First-principles data

## antiferrodistortive SrTiO$_{3}$, Cr$_{\mathrm{Ti}}$, charge +1, spin 1/2, about C1 symmetry, nucleus: Sr with 12 O at 2.65 to 2.95 Å, 3.31 Å from the atom with the most spin
DD-PBE0 on HSE06 geometries results
remark: some of the distortion may be the host's own
⁸⁷Sr quadrupolar coupling constant C$_{Q}$: 7.36 MHz
spin density integrated over the atom's Voronoi cell: 0.001 electrons

## m-HfO$_{2}$, Sr$_{\mathrm{Hf}}$–S$_{\mathrm{O}}$, charge +1, spin 1/2, on the O site with 3 Hf at a mean 2.08 Å, about C1 symmetry, nucleus: Sr with 6 O at 2.25 to 2.51 Å and 1 S at 2.74 Å, part of the defect, 2.74 Å from the atom with the most spin
r²SCAN on HSE06 geometries results
remark: this charge is never the stable one
⁸⁷Sr quadrupolar coupling constant C$_{Q}$: 79.6 MHz
spin density integrated over the atom's Voronoi cell: 0.020 electrons